| compound | case | functional | remark | result |
|---|---|---|---|---|
| self-trapped holes (a peroxide at charge +2) in amorphous InGaZnO4 of low density (4.75 g/cm³) | on atoms within a few Å of an O site at the top of the valence band, originally bonded to Zn at 1.85 Å, Zn at 1.91 Å, In at 2.08 Å | HSE06 (relaxed in HSE06) | a learned potential made the glass; not checked against measurements, and a related check on crystals missed; one site in one model; includes a lasting rearrangement of the glass | defect correlation energy U_eff -0.23 eV |
| interstitial H near the interface of nitrided SiO2 on 4H-SiC(11-20) | 1.5 Å into the amorphous SiO2 from interface 2, bonded to 1 N at charge +1, bonded to 1 Si at charge -1 | TASK | one site in one model; the defect moves or rebonds away from this site; its depth differs with its charge; the same calculation in HSE06 missed its lab check | effective Hubbard correlation energy U of the defect at charge 0 -1.86 eV |
| near-interfacial nitrogen vacancy in the Si3N4/Si(001) system | 3.7 Å into the amorphous Si3N4 from interface 1, at a site bonded to 3 Si | HISS | one site in one model; the same calculation in HSE06 missed its lab check | effective Hubbard correlation energy U of the defect at charge 0 0.20 eV |
| vacant Si site near the SiO2/Si(001) interface (structural model 3) | 8.8 Å into the Si from interface 2, at a site bonded to 4 Si | HSE06 hybrid DFT | one site in one model; this method missed its lab check | effective Hubbard correlation energy U of the defect at charge +1 0.20 eV |
| peroxide-type STH defect (q = +2) in a-InGaZnO (In/Ga/Zn = 4/1/1) | on atoms within a few Å of an O site at the top of the valence band, originally bonded to In at 2.05 Å, In at 2.11 Å, In at 2.15 Å | r2SCAN meta-GGA | a learned potential made the glass; not checked against measurements, and a related check on crystals missed; a single hole may be bound too weakly; one site in one model | defect correlation energy U_eff 0.10 eV |
| N_O in amorphous In-Ga-Zn-O (In:Ga:Zn = 2:2:1) | at an O site originally bonded to Ga at 1.93 Å, In at 2.09 Å, Zn at 2.15 Å, In at 2.15 Å | HSE06 (relaxed in HSE06) | a learned potential made the glass; not checked against measurements, and a related check on crystals missed; one site in one model | defect correlation energy U_eff 0.07 eV |
| N_O in amorphous In-Ga-Zn-O (In:Ga:Zn = 10:1:1) | at an O site originally bonded to Ga at 1.86 Å, In at 2.18 Å, In at 2.24 Å, In at 2.28 Å | HISS | a learned potential made the glass; not checked against measurements, and a related check on crystals missed; a single hole may be bound too weakly; one site in one model | defect correlation energy U_eff -0.58 eV |
| V_Si near the HfO2/Si(001) interface | 8.5 Å into the Si from interface 1, the upper (001) face of Si against HfO2, at a site bonded to 4 Si | HISS | one site in one model; the same calculation in HSE06 missed its lab check | effective Hubbard correlation energy U of the defect at charge +1 0.70 eV |
| oxygen interstitial defect in amorphous In-Ga-Zn oxide of metal composition In:Ga:Zn = 2:1:1 | at a site where it rests at charge 0 as a peroxide ion, with O bonded to In at 2.12 Å, In at 2.22 Å, and O bonded to Zn at 2.01 Å, In at 2.16 Å | HSE06 (relaxed in HSE06) | a learned potential made the glass; not checked against measurements, and a related check on crystals missed; one site in one model | defect correlation energy U_eff -1.25 eV |
| an interstitial O2 molecule in amorphous In-Ga oxide (In:Ga = 2:1) | at a site beside a void where it rests at charge 0 as a triplet O2 molecule, with O bonded to no metal, and O bonded to no metal | HSE06 (relaxed in HSE06) | a learned potential made the glass; not checked against measurements, and a related check on crystals missed; one site in one model | defect correlation energy U_eff 0.74 eV |
| O interstitial in amorphous In-Zn-O (In:Zn = 1:3) | at a site where it rests at charge 0 as a peroxide ion, with O bonded to Zn at 1.94 Å, Zn at 2.08 Å, Zn at 2.15 Å, and O bonded to Zn at 1.99 Å, Zn at 2.14 Å, Zn at 2.29 Å | HSE06 hybrid DFT | a learned potential made the glass; not checked against measurements, and a related check on crystals missed; a single hole may be bound too weakly; one site in one model; includes a lasting rearrangement of the glass; a lower form of another sort isn't counted | defect correlation energy U_eff -1.53 eV |
| interstitial O in amorphous Ga2O3 | at a site where it rests at charge 0 as a peroxide ion, with O bonded to Ga at 1.92 Å, Ga at 2.08 Å, and O bonded to Ga at 1.89 Å, Ga at 2.10 Å | HSE06 (relaxed in HSE06) | a learned potential made the glass; not checked against measurements, and a related check on crystals missed; one site in one model; includes a lasting rearrangement of the glass | defect correlation energy U_eff -0.53 eV |
| an interstitial O2 molecule in amorphous In-Ga-Zn oxide (In:Ga:Zn = 1:3:2) | at a site beside a void where it rests at charge 0 as a triplet O2 molecule, with O bonded to no metal, and O bonded to no metal | HSE06 hybrid DFT | a learned potential made the glass; not checked against measurements, and a related check on crystals missed; one site in one model | defect correlation energy U_eff 0.20 eV |
| V_O near the a-SiO2/a-InGaZnO4 interface, model 2 | 0.5 Å into the amorphous InGaZnO4 from interface 1, at a site bonded to 1 In + 1 Si + 1 Zn | r2SCAN meta-GGA | one site in one model; includes a wider rearrangement of the stack; not converged with the cell's size; a lower structure may be missing; the same calculation in HSE06 missed its lab check | effective Hubbard correlation energy U of the defect at charge +1 -0.48 eV |
| O interstitial near the amorphous Al2O3/amorphous InGaZnO4 interface | 1.5 Å into the amorphous InGaZnO4 from interface 1, bonded to 1 O at charge +2, bonded to 1 Al + 1 Ga at charge -2 | TASK | one site in one model; includes a wider rearrangement of the stack; the defect moves or rebonds away from this site; not converged with the cell's size; its depth differs with its charge; the same calculation in HSE06 missed its lab check | effective Hubbard correlation energy U of the defect at charge -1 -2.38 eV |